Calculated properties

| compound | symmetry | system | theory | remark | result | observed |
|---|---|---|---|---|---|---|
| Be2Zn2S3Se | P3m1 | - | DFT (PBEsol) | - | ρ_calc 3.862 g/cm3; mean distance to the closest neighbouring atom 2.192 Å; lattice constant a 3.652 Å; c lattice constant 12.06 Å; mean distance between the beryllium site and the 4 closest atoms 2.183 Å | - |
| HfZrO4 | Pmmn | - | DFT (r2SCAN) | - | ρ_calc 8.307 g/cm3; mean distance to the closest neighbouring atom 2.064 Å; lattice constant a 3.581 Å; b-axis length 3.582 Å; c lattice constant 10.40 Å; mean distance between the zirconium site and the 4 closest atoms 2.070 Å | - |
| RhCuF6 | Cm, #8 | - | r²SCAN+rVV10 | - | ρ_calc 4.959 g/cm3; mean distance to the closest neighbouring atom 1.930 Å; lattice constant a 9.756 Å; b-axis length 8.150 Å; c lattice constant 7.719 Å; lattice angle β of the conventional cell 113.4 ° | - |
| CsCl-type CsBr | Pm-3m, #221 | - | hybrid DFT (HSE06) | - | ρ_calc 4.268 g/cm3; mean distance to the closest neighbouring atom 3.775 Å; lattice constant a 4.358 Å; mean distance between the cesium site and the 8 closest atoms 3.775 Å | density = 4.44 g/cm³ (CsCl type, 293 K), a = 4.286 Å (CsCl type, 298 K) |
| Co5CuIn6 | Cmmm | - | DFT (PBEsol) | - | ρ_calc 9.764 g/cm3; mean distance to the closest neighbouring atom 2.661 Å; lattice constant a 4.376 Å; b-axis length 13.15 Å; c lattice constant 6.187 Å; mean distance between the indium site and the 14 closest atoms 2.859 Å | - |
| Na3AuTe2 | I4132, #214 | - | DFT (r2SCAN) | - | ρ_calc 4.750 g/cm3; mean distance to the closest neighbouring atom 2.892 Å; lattice constant a 11.34 Å; mean distance between the sodium site and the 10 closest atoms 3.340 Å | - |
| W4MoGe3 | I4/mcm, #140 | - | DFT (r2SCAN) | - | ρ_calc 14.47 g/cm3; mean distance to the closest neighbouring atom 2.560 Å; lattice constant a 9.848 Å; c lattice constant 4.966 Å; mean distance between the tungsten site and the 15 closest atoms 2.939 Å | - |
| Fe6Mn5Ni | Immm, #71 | - | DFT (PBEsol) | doubtful | ρ_calc 8.907 g/cm3; mean distance to the closest neighbouring atom 2.432 Å; lattice constant a 3.451 Å; b-axis length 6.990 Å; c lattice constant 10.33 Å; mean distance between the manganese site and the 12 closest atoms 2.447 Å | - |
| W5Ni4 | I4/mmm | - | DFT (PBEsol) | - | ρ_calc 15.96 g/cm3; mean distance to the closest neighbouring atom 2.585 Å; lattice constant a 8.220 Å; c lattice constant 3.553 Å; mean distance between the tungsten site and the 12 closest atoms 2.681 Å | - |
| HfCrAu6 | P4/mmm, #123 | - | DFT (PBEsol) | not the ground state | ρ_calc 16.99 g/cm3; mean distance to the closest neighbouring atom 2.891 Å; lattice constant a 4.126 Å; c lattice constant 8.107 Å; mean distance between the gold site and the 12 closest atoms 2.901 Å | - |
| TiMoSe4 | P2/m | - | rev-vdW-DF2 | - | ρ_calc 6.158 g/cm3; mean distance to the closest neighbouring atom 2.548 Å; lattice constant a 5.894 Å; b-axis length 3.410 Å; c lattice constant 6.168 Å; lattice angle β of the conventional cell 90.18 ° | - |
| Ga2AlB2P5 | R3m | R3m order with 29% unlike pairs | DFT (r2SCAN) | - | ρ_calc 3.395 g/cm3; mean distance to the closest neighbouring atom 2.133 Å; lattice constant a 3.600 Å; c lattice constant 89.65 Å | - |
| ordered K0.5Na0.5NbS3 | Pmm2, #25 | - | DFT (PBEsol) | - | ρ_calc 3.239 g/cm3; mean distance to the closest neighbouring atom 2.444 Å; lattice constant a 4.607 Å; b-axis length 6.890 Å; c lattice constant 7.111 Å; mean distance between the sulfur site and the 2 closest atoms 2.470 Å | - |
| SOI2 | P21/m, #11 | - | r²SCAN+D3(BJ) | - | ρ_calc 4.095 g/cm3; mean distance to the closest neighbouring atom 2.004 Å; lattice constant a 4.243 Å; b-axis length 13.18 Å; c lattice constant 4.398 Å; lattice angle β of the conventional cell 95.30 ° | - |
| Zr2MoSb | P4/mmm, #123 | - | DFT (r2SCAN) | - | ρ_calc 8.162 g/cm3; mean distance to the closest neighbouring atom 2.981 Å; lattice constant a 3.635 Å; c lattice constant 6.160 Å; mean distance between the molybdenum site and the 10 closest atoms 2.990 Å | - |
| CrB | P63/mmc, #194 | - | DFT (PBEsol) | - | ρ_calc 5.848 g/cm3; mean distance to the closest neighbouring atom 2.116 Å; lattice constant a 2.658 Å; c lattice constant 5.829 Å; mean distance between the boron site and the 6 closest atoms 2.116 Å | CrB (Cmcm): density = 6.2 g/cm³ (single crystal) |